Task: estimate the DFT (r2SCAN) result for (Y, P) co-doped monoclinic HfO2 (P21/c) with 6.25% Y and 6.25% P on the cation sites (fully relaxed, single Hf28Y2P2O64 SQS).
Answer: one third of the trace of the static dielectric tensor at fixed strain 17.5, smallest principal component of the clamped static dielectric tensor 14.7, intermediate principal static dielectric constant at constant strain 16.9 and highest principal static k value at fixed strain 20.9